Computed values

According to HSE06, ScAlCO (space group R3̄m) (temperature: 300, grain: 1) has a lattice thermal cond. κ_latt ∥ c (T = 300 K, HSE06, Boltzmann eq.) of 17.55 W/mK.
At the HSE06 level, Mg₃Ga₂S₆ (space group R3) (temperature: 300) shows a lattice thermal cond. κ_latt ∥ c (T = 300 K, HSE06, Boltzmann eq.) of 6.20 W/mK.
According to HSE06, ordered Mg₀.₂₅Hg₀.₂₅Zn₀.₅S (space group I4̄) (temperature: 300) has a lattice thermal cond. κ_latt ∥ c (T = 300 K, HSE06, Boltzmann eq.) of 3.93 W/mK.
At the HSE06 level, chalcopyrite magnesium silicon arsenide (temperature: 300) shows a lattice thermal cond. κ_latt ∥ c (T = 300 K, HSE06, Boltzmann eq.) of 19.90 W/mK.